Computed values

* saddle-point configuration for an inward S hop at the (Ni,Si)-terminated NiSi(010) surface, lattice parameters b < a < c, 1.7 S atoms per nm², connecting the favoured on-surface site and the favoured site in the top 2.15 Å: rev-vdW-DF2 (remark: the saddle leads to a state with a displaced host atom) distance from S to the nearest Ni 2.15 Å
* Cl substitutionals on Si sites at the (101) TB in C54 TiSi2, 1.24 solute atoms nm⁻², cell setting with a shortest and c longest: PBEsol + Landauer transport (remark: the same calculation in r2SCAN missed its lab check on pure metals' clean boundaries; the solute hardly binds there; the solute's site lies off the boundary plane; may not be converged) specific resistance added to the clean boundary's 0.156 fΩ m², specific resistance 1.13 fΩ m², mean electron reflection probability 42.0 %, Landauer conductance per area 0.3730 ×10¹⁵ S/m²